transition-state theory on HSE06-D3(BJ)//r2SCAN+rVV10 run on amorphous HfO2 with 6.7 OH per square nanometre, following O-H* + MoO2Cl2 → O-MoO2Cl* + HCl, reaction MoO2Cl* + H2 → MoHO2* + HCl, lateral cell area 1.19 nm², under 10 Pa of gas (remark: not checked against measurements; no saddle was found; one patch of a glass that a learned potential made) finished: decadic logarithm of the reaction probability per incident molecule at 250 °C = -14.2
r2SCAN on r2SCAN+rVV10 geometries run on amorphous SiO2 with 4.1 Si-CH3 per nm², F atom (in F2N; bonded to N; one of 2 alike) of reacted NF3 (split into CH3F2N (with CH3 from the slab, with no bond to the surface) and F (on Si)), coverage 0.69 per nm² (remark: one small patch, and a learned potential made the glass; other products may be lower) finished: initial-state Bader charge of F (no core hole) = -0.36 e, Q_Bader of F (final state, incl. core-hole charge) = 0.18 e, increase in the adsorbate's Bader electron population with the core hole (an overestimate of the charge transfer) = 0.26
PBEsol ΔSCF on r2SCAN+rVV10 geometries run on O-terminated TiN(111) (1 ML of O on the sites of the next N layer, with H on one third of the O atoms), surface Ti atom (bonded to 2 O and 3 N, and to O of the adsorbate; 1.2 Å below the adsorbate-free surface's top heavy atom; one of 2 alike) beside reacted O3 (split into O (on Ti) and O2 (on Ti)), adsorbed at an areal density of 1.08/nm² (remark: its lab check passed, but had no case like this; an idealized termination; its calibration, in a metal, may not carry over; other products may be lower) finished: Ti 2p3/2 core-level binding energy relative to EF (calibrated against one experimental peak) = 455.06 eV
LAK on r2SCAN geometries run on a-InGaZnO4 model prepared by cooling at 3 K/ps, O atom (bonded to 1 In and 2 Zn at 1.92 to 2.33 Å), defect-free quenched configuration #2 (remark: such values missed their lab check; a learned potential made the glass) finished: ¹⁷O quadrupole coupling constant (C_Q) = 1.55 MHz
ωB97M(2)//PBE0-D3(BJ) run on gas-phase reaction Pd(guan)2 → Pd(guan) + guan, guan: N,N'-diisopropyl-2-dimethylamidoguanidinato (remark: not checked against measurements) finished: bond dissociation enthalpy at 298 K = 362.8 kJ mol⁻¹
RPBE//rev-vdW-DF2 run on surface reaction CH3CHNC(CH3)NC(CH2)CH3* → CH3C(CH2)NC(CH3)NCCH3* + H* on the Ni-terminated δ-Ni2Si(100) surface (axes b < a < c) (remark: not checked against measurements) finished: ΔE_rxn (species adsorbed separately) = 0.37 eV
r²SCAN run on a-InGaZnO (In:Ga:Zn = 2:1:2), O atom (bonded to 1 In, 1 Ga and 1 Zn; 2.80 Å from the defect) at interstitial H (charge -1; as a hydroxyl; nearest metals Zn at 2.5 Å, In at 2.7 Å, Ga at 2.7 Å, Ga at 2.9 Å and Ga at 3.0 Å) (remark: such values missed their lab check; a learned potential made the glass; it may ionize in a larger cell; metals trap two of the electrons, and in HSE06 such forms are almost never as stable as charge +1; includes a lasting rearrangement of the glass) finished: ¹⁷O quadrupole coupling constant (C_Q) = 3.93 MHz, ηQ = 0.82
r²SCAN run on Mo at the (10-12)[1-210] symmetric tilt grain boundary of hcp Ru, Ru-site substitution, d = 3.4 Å from the GB plane, GB area per solute 0.69 nm² (remark: this method missed its lab check) finished: impurity segregation energy with respect to the substitutional position in bulk Ru (negative = attractive) = -0.08 eV
CCSD(T)//ωB97X-D3(BJ) run on gas-phase dissociative ionization e⁻ + Zn(SMe)2 → Zn(SMe) + SMe⁺ + 2 e⁻ (remark: not checked against measurements) finished: thermochemical reaction threshold ΔE(0 K) = 12.60 eV
rev-vdW-DF2 on r2SCAN+rVV10 geometries run on single Ir atom on free-standing graphene with a one-ring six-atom hole (remark: the same calculation in r2SCAN+rVV10 missed its lab check) finished: binding strength at the deepest site, measured from the isolated atom (positive if bound) = 9.18 eV, ΔE at the most stable site, relative to an adatom on the defect-free sheet = -7.67 eV
PBE0-D3(BJ) run on gaseous SiMe3 finished: distance from the central Si to the ligand C atom = 1.879 Å, IAO atomic charge at the Si centre = 0.85 e, net Bader charge on the Si center = 2.10 e
ωB97X-D3(BJ) run on an intermediate of the gas-phase ligand exchange ScCl3 + AlI3 → ScCl2I + AlClI2, singlet, with both the old and the new bonds finished: interatomic distance R(Sc-Cl) for the bond cleaved during the reaction = 2.45 Å, bond order (Mayer) of the Sc–Cl bond broken on going from reactants to products = 0.62, interatomic distance R(Al-I) for the bond cleaved during the reaction = 2.61 Å, bond order (Mayer) of the Al–I bond broken on going from reactants to products = 0.68, Sc-I bond distance (bond that forms during the reaction) = 2.76 Å, bond order (Mayer) of the Sc–I bond formed on going from reactants to products = 0.73
rev-vdW-DF2 run on H-covered Si(001)-2×1, band of the bend of GeH bonded to three Si (2 modes per cell) at the reacting site before the step BH3(g) + H* → BH2* + H2(g) (at a surface Ge atom next to Si), 2.4 nm² cell finished: harmonic vibrational frequency (intensity-weighted average) = 540 cm⁻¹
transition-state theory on ωB97M-V//r2SCAN+rVV10 with a CCSD(T) cluster correction run on H-covered Si0.75Ge0.25(001)-2×1, strained to the lattice of Si (−1.0%), reaction H* + H* → H2(g) (recombinative desorption) at the two atoms of one dimer (Si-H and Si-H), 2.36 nm² cell (remark: r2SCAN+rVV10 missed its lab check on barriers; one random arrangement of the alloy) finished: base-10 logarithm of the barrier-crossing rate constant in s⁻¹ at 400 °C = -8.0, base-10 logarithm of the barrier-crossing rate constant in s⁻¹ at 600 °C = -3.1, base-10 logarithm of the barrier-crossing rate constant in s⁻¹ at 800 °C = 0.0, base-10 logarithm of the barrier-crossing rate constant in s⁻¹ at 1000 °C = 2.1
transition-state theory on r2SCAN+rVV10 run on amorphous MoO3 with an OH density of 4.1 nm⁻², as a model of native Mo oxide, reaction O-H* + Ru(tmm)(CO)3 → O-Ru(CO)3(tmm·H)* (Ru(tmm)(CO)3 = tricarbonyl(trimethylenemethane)ruthenium) at a full inhibitor layer of acetic acid (bound by AcOH + OH* → C2H3O2* + H2O; 4.1 per nm²), less one molecule per cell,, lateral cell area 1.46 nm², under 10 Pa of gas (remark: not checked against measurements; a structure isn't fully relaxed; from a constrained structure, not a true saddle; one patch of a glass that a learned potential made; the product can fall back, so it assumes a further step that takes 1 s; the reference layer relaxed to a lower form; with estimated vibrations) finished: log10 of the net rate per site in s⁻¹ at 150 °C, for this reaction in the absence of competing ones = -6.8, log10 of the net rate per site in s⁻¹ at 250 °C, for this reaction in the absence of competing ones = -8.0, log10 of the net rate per site in s⁻¹ at 350 °C, for this reaction in the absence of competing ones = -8.9
r2SCAN+rVV10 run on hydroxylated bixbyite In2O3(111) surface with 3.4 bridging OH/nm², band of the Mo-Cl stretch of Cl bonded to Mo (mixed with the skeletal bend at Mo bonded to Cl and three O; one mode per cell) at the reacting site after the step O-H* + MoO2Cl2 → O-MoO2Cl* + HCl, cell area 1.8 nm² (remark: the product may have lower forms) finished: mean internuclear distance r of the bonds taking part in the stretch = 2.264 Å, interatomic force constant along the bond axis, from the Cartesian Hessian = 16.4 eV/Å², contribution of the assigned motion to the band = 70 %
PBEsol run on Mg-Mo co-doped wurtzite AlN with 12.5% Mg and 4.17% Mo on the cation sites, zero stress, one Al40Mg6Mo2N48 special quasirandom structure (SQS) finished: piezoelectrically stiffened longitudinal sound velocity along the c axis = 9.52 km s⁻¹
LAK on r2SCAN geometries run on GaAs (F-43m) with Sn on 3.12% of the Ga sites (6.9×10²⁰ cm⁻³), periodic array of neutral dopants, at the undoped r2SCAN lattice, no spin-orbit coupling (remark: the same calculation in HSE06 missed its lab check) finished: shift of the absorption onset to higher energy on filling the rigid bands of the undoped host with as many electrons = 0.644 eV, optical effective mass m*_opt from rigidly filling the undoped host's conduction band with as many electrons = 0.212 m_0, unscreened plasma frequency ħω_p (rigid-band model of the undoped host, same electron density) = 2.11 eV
harmonic transition-state theory on r2SCAN+rVV10//rev-vdW-DF2 run on CH3CH(ads) → CH3C(ads) + H(ads) on Al-terminated θ-phase CuAl2(001) (remark: the same calculation in rev-vdW-DF2 missed its lab check on barriers; the surface itself rearranges) finished: log10(k1/s⁻¹), forward step, T = 200 °C = -1.5, log10(k1/s⁻¹), forward step, T = 300 °C = 1.1, log10(k1/s⁻¹), forward step, T = 400 °C = 3.0, common logarithm of the rate constant of the back reaction in s⁻¹ per site, at 300 °C and unit coverages = 5.0
HSE06 + Boltzmann transport with a constant mean free path run on Cu3Au-type Ir3Ti, cell and coordinates from the r²SCAN meta-GGA (remark: not checked against measurements) finished: relative resistivity change in a transverse magnetic field (orbital effect, averaged over three axes, B times mean free path of 100 T nm) = 0.76 %, relative resistivity change in a transverse magnetic field (orbital effect, averaged over three axes, B times mean free path of 1000 T nm) = 26 %, longitudinal orbital MR (three-axis average, field × mean free path = 100 T nm) = 0.23 %, longitudinal orbital MR (three-axis average, field × mean free path = 1000 T nm) = 6.5 %
r2SCAN+rVV10 run on amorphous-phase Hf2Si2O5N2, reaction Si-O + H2O → Si-OH + H-O of one molecule with one Si-O bond, one bond picked for low ETS, r = 1.64 Å, attacked Si coordination: 3 O + 1 N, leaving O coordination: 1 Si + 2 Hf at 90°/138° to the bond (remark: a learned potential made the glass; other bonds change too; the attacked bond doesn't fully break) finished: zero-point energy (ZPE) contribution to the transition state energy, referenced to the isolated molecule and the empty glass = 0.03 eV, ZPVE contribution to the reaction energy ΔEr (w.r.t. the gas-phase reactant and guest-free glass) = 0.11 eV
ωB97M-V//ωB97X-D3(BJ) run on gas-phase dissociative ionization e⁻ + IrCp(CO)(PH3) → IrCp(CO)⁺ + PH3 + 2 e⁻ (remark: not checked against measurements) finished: thermochemical reaction threshold ΔE(0 K) = 9.30 eV
HSE06 run on F interstitial in 5:1:3 (In:Ga:Zn) amorphous In-Ga-Zn oxide, fluoride site at q = -1, bond lengths F–Zn 2.00 Å, F–In 2.24 and 2.57 Å, Fermi level at the CBM, relative to ½F2 (remark: a learned potential made the glass; not checked against measurements; one site in one model) finished: E_form, charge state -1 = -2.44 eV
r2SCAN+rVV10 run on 180° DW on (10-10) in wurtzite-type InN, zigzag polarity inversion boundary (IDB*) (remark: this method missed its lab check; one structure has almost no gap) finished: interfacial expansion normal to the DW = 6 pm
r2SCAN+rVV10//rev-vdW-DF2 run on (2 1 1)-oriented cubic Mo3Si surface in Pm-3n, outer planes as cut: Mo2Si2/Mo2/Mo2/Mo2Si2 at depths of 0.0/0.5/1.5/2.0 Å (remark: not checked against measurements) finished: work function = 4.20 eV
HSE06 on r2SCAN geometries run on amorphous In-Ga-Zn oxide (In:Ga:Zn = 1:2:1), O atom (bonded to 2 In and 2 Ga; 3.45 Å from the defect) at an O vacancy holding one H (charge -1; as H on metal; the missing O was bonded to 1 In, 2 Ga and 1 Zn; nearest metals Ga at 1.8 Å, In at 2.0 Å, In at 2.2 Å, Zn at 2.5 Å and In at 3.2 Å) (remark: such values missed their lab check; a learned potential made the glass; the structure isn't a minimum in HSE06; metals trap two of the electrons, and in HSE06 such forms are almost never as stable as charge +1) finished: ¹⁷O quadrupole coupling constant (C_Q) = 3.72 MHz
transition-state theory on HSE06-D3(BJ)//r2SCAN+rVV10 run on fully OH-covered 4H-SiC(0001) with one OH on each top Si site, reaction O-H* + RuO4 → O-RuO3(OH)*, lateral cell area 0.98 nm², under 10 Pa of gas (remark: r2SCAN+rVV10 missed its lab check on sticking probabilities; a higher saddle may lie on the way; an electron probably moves on adsorption; on the hexagonally stacked one of this polytype's two terraces; the path was followed in a higher electronic state) finished: Arrhenius activation energy Ea with the adsorbed state as initial state, T = 250 °C = 1.53 eV, log10 of the rate constant from the adsorbed state in s⁻¹ at 250 °C = -3.1, log10 of the one-way (forward) rate per site in s⁻¹ at 250 °C, with no reverse reaction = -11.2
RPBE//rev-vdW-DF2 run on reaction SiCl2N(C(CH3)(NCH3))(CH3)* → Me-amd* + SiCl2* on Sc/Si-terminated ScSi(010) (axes c < a < b), Me-amd: N,N'-dimethylacetamidinate (remark: not checked against measurements; the program warned about an electronic state) finished: ΔE_rxn (species adsorbed separately) = -1.16 eV
r2SCAN+rVV10 run on buckled-dimer p(2×2) phase of the clean (100) face of germanium, B2H6 adsorbed, 1.28 nm² supercell finished: d(H_ads–Ge_surf), shortest = 2.10 Å
PBEsol run on w-AlN:Y with Y at 8.33% of cation sites, (0001) film, -1% epitaxial strain, one Al44Y4N48 SQS supercell, single-domain state (remark: the same calculation in r2SCAN+rVV10 missed its lab check) finished: d33,f along the film normal = 4.92 pm/V
transition-state theory on r2SCAN-D4//PBE0-D3(BJ) run on gas-phase reaction SiMe3(OtBu) → SiMe3(OH) + Me2C=CH2 (remark: not checked against measurements) finished: log10 of the HPL rate constant k∞ in s⁻¹ at 200 °C = -10.0, log10 of the HPL rate constant k∞ in s⁻¹ at 300 °C = -5.8, log10 of the HPL rate constant k∞ in s⁻¹ at 400 °C = -2.8
r2SCAN+rVV10 run on a free-standing (001) film of 6 cation layers cut from tetragonal (P42/nmc) ZrO2, indexed on a 3.6 × 3.6 × 5.2 Å cell, at -1.5% biaxial strain, bare (remark: not checked against measurements; the k-mesh can miss a band edge) finished: mean IE of the two faces = 7.80 eV, electron affinity χ (two-surface average) = 3.73 eV, calculated electronic band gap (counting any surface states) = 4.07 eV